Simulation summary

TiBiS2 in P3m1 by r²SCAN+rVV10 => plasma frequency 4.62 eV, rms Fermi velocity 5.27 ×10⁵ m/s, resistivity times mean free path 13.4 ×10⁻¹⁶ Ω m², lowest plasma frequency 3.88 eV, highest plasma frequency 4.95 eV, resistivity times mean free path along best axis 12.0 ×10⁻¹⁶ Ω m²
AuYCaSe3 in Cmcm by DFT-r2SCAN => electrons per atom (filled shells, Y 4d) 1.9, electrons per atom (filled shells, Au 5d) 9.6, band centre from the valence band top (filled shells, Au 5d) -4.08 eV, electrons per atom (filled shells, Se 4p) 4.9, band centre from the valence band top (filled shells, Se 4p) -2.76 eV
Ru5Nb2Ta in Pbam, 99Ru nuclear gamma resonance (NGR) spectrum by DFT-r2SCAN => mean isomer shift against Ru metal -0.06 mm/s
Ti4CN in P2_1/c by DFT-r2SCAN => reflectance (450 nm) 46 %, reflectance (550 nm) 46 %, reflectance (633 nm) 46 %, reflectance (650 nm) 46 %
ScRhGa2 in Cmcm by DFT-r2SCAN => plasma frequency 4.91 eV, rms Fermi velocity 5.20 ×10⁵ m/s, resistivity times mean free path 11.2 ×10⁻¹⁶ Ω m², lowest plasma frequency 4.65 eV, highest plasma frequency 5.39 eV, resistivity times mean free path along best axis 9.50 ×10⁻¹⁶ Ω m²
Pb(NH3)2Br2 in C2/m by r²SCAN+rVV10 => mean Bader basin volume (Pb) 25.2 Å³, mean Bader basin volume (N) 19.4 Å³, mean Bader basin volume (H) 4.3 Å³, mean Bader basin volume (Br) 43.2 Å³
GaTlRb2F6 in Fm-3m by r²SCAN shifted to the HSE06 gap => refractive index at long wavelengths 1.57, electronic permittivity 2.46, refractive index at 589 nm 1.59, Abbe number 42, onset of direct absorption at 1 per μm 6.15 eV, theoretical onset above band gap 0.46 eV
C12H15NO5S in P21 by r²SCAN+rVV10 => hole mass (along b) 3.4 m_e, hole mass (along a) 13 m_e
spinel Al2ZnS4 by r²SCAN shifted to the HSE06 gap => refractive index at long wavelengths 2.40, electronic permittivity 5.74, refractive index at 589 nm 2.48, Abbe number 23, onset of direct absorption at 1 per μm 3.65 eV, theoretical onset above band gap 0.21 eV
PdMgLa in Pnma by DFT-r2SCAN => mean Bader basin volume (La) 24.8 Å³, mean Bader basin volume (Mg) 8.9 Å³, mean Bader basin volume (Pd) 38.0 Å³
C8H7BrO4 in P2_1/c by r²SCAN+rVV10 => volume 10 Å³ per atom
AlPt4Mg3 in P4/mmm by DFT-r2SCAN => permittivity at 633 nm (ε1) -8.1, permittivity at 633 nm (ε2) 15